[r2SCAN] Sc₃SiN (P4/mbm): volume-normalized absorption cross section of a small nanosphere in water (400–700 nm) = 14 μm²/μm³, volume-normalized absorption cross section of a small nanosphere in water (700–1350 nm) = 8.0 μm²/μm³
[HSE06] NdTbCl₃ (C2/m) (remark: 4f levels left out): calculated VBM–CBM gap = 1.13 eV
[r2SCAN] ZrPd₈In₂ (C2/m): colour parameter L* = 79, colour parameter a* = 1, b* coordinate in CIELAB colour space = -1, CIE 1976 a,b chroma = 2
[r2SCAN] Nb8N (P42/mnm): mean atomic volume = 16.7 Å³/atom
[r2SCAN+rVV10] La₄AuBr₅ (C2/m): volume-normalized absorption cross section of a small nanosphere in water (400–700 nm) = 18 μm²/μm³, volume-normalized absorption cross section of a small nanosphere in water (700–1350 nm) = 14 μm²/μm³
[r2SCAN] Sc₂Sb (P4/nmm): D(EF) with spin-orbit interaction = 0.62 per eV per atom
[r2SCAN] Ca₂MnPt₃Si₄ (P-4m2): D(EF) with spin-orbit interaction = 0.42 per eV per atom, atomization energy per atom with SOC = 5.04 eV atom⁻¹
[r2SCAN] Ca₅Rh₂Sn (I4/mcm): λ_dip (reflectance) = 510 nm, reflectance at the dip = 48 %
[r2SCAN] UIrSi3 (I4mm): imaginary part of the interband dielectric function at 3 eV = 19, imaginary part of the interband dielectric function at 5 eV = 12
[r2SCAN+rVV10] Y₄AsTe₃ (I4/mmm): second-order elastic constant C11 = 180 GPa, second-order elastic constant C12 = 18.0 GPa, second-order elastic constant C13 = 20.6 GPa, second-order elastic constant C33 = 151 GPa, second-order elastic constant C44 = 19.8 GPa, second-order elastic constant C66 = 20.4 GPa
[r2SCAN+rVV10] RbAg₂YCl₆ (R3): electron band mass = 0.44 m_e
[r2SCAN] TiNb₄Mn₅ (P4/mmm): unscreened Drude plasma frequency ħω_p = 4.76 eV, lowest principal unscreened plasma frequency = 4.39 eV, position of the lowest plasmon resonance = 11.05 eV, solar absorptance αs (opaque) = 40 %, light transmittance τv of a 10 nm layer = 8 %, hyperbolic spectral bandwidth Δ(ħω) = 0.00 eV
[r2SCAN+rVV10] C₆H₁₄Cl₂N₂O₂Zn (P-1): energy offset between the first and second valence bands = 0.01 eV
[r2SCAN] ScCoSn (Cmcm): NN Co–Sn separation = 2.60 Å, NN Sc–Co separation = 2.69 Å
[r2SCAN+rVV10] C₁₆H₁₁OCl (P1): formation energy per atom = -0.06 eV atom⁻¹
[r2SCAN] MgHfCuIn (P4mm): magnetisation μ0M = 0.043 T, spin polarisation at the Fermi level = -21 %
[r2SCAN] YbGa4 (C2/m): mean net atomic charge of Yb from Bader analysis = 1.40 e, mean net atomic charge of Ga from Bader analysis = -0.35 e
[r2SCAN] YZrRhIr (P4mm): 5d orbital population per Ir atom (occupied states) = 8.1, barycentre of the filled part of the Ir 5d band referenced to the Fermi energy = -3.20 eV
[r2SCAN] Sr₂PdAgP₂ (P-6m2): 4d orbital population per Pd atom (occupied states) = 9.4, barycentre of the filled part of the Pd 4d band referenced to the Fermi energy = -2.88 eV, 4d orbital population per Ag atom (occupied states) = 9.8, barycentre of the filled part of the Ag 4d band referenced to the Fermi energy = -5.15 eV, 3p orbital population per P atom (occupied states) = 4.4, barycentre of the filled part of the P 3p band referenced to the Fermi energy = -2.43 eV
[r2SCAN] Zr3ON (R-3): average interband dielectric loss factor ε″ over the 800–2500 nm band = 26
[r2SCAN] La₃Ni₂Ge₄ (C2/m): La 5d PDOS at EF (states/eV/La atom) = 0.59, La 4f PDOS at EF (states/eV/La atom) = 0.062, Ni 3d PDOS at EF (states/eV/Ni atom) = 0.70, Ge 4s PDOS at EF (states/eV/Ge atom) = 0.017, Ge 4p PDOS at EF (states/eV/Ge atom) = 0.36
[r2SCAN] CaCrH₅ (Pnma): NN Cr–H separation = 1.66 Å, NN Ca–H separation = 2.36 Å
[r2SCAN] Ti₃Rh₂Cu (Cmmm): worst-axis ρ0λ = 16.9 ×10⁻¹⁶ Ω m²
[r2SCAN] RhPd₂Sn₄ (C2/m): imaginary part of the interband dielectric function at 0.5 eV = 76, imaginary part of the interband dielectric function at 0.75 eV = 50, imaginary part of the interband dielectric function at 1 eV = 42, imaginary part of the interband dielectric function at 1.25 eV = 33, imaginary part of the interband dielectric function at 1.5 eV = 26, imaginary part of the interband dielectric function at 2 eV = 18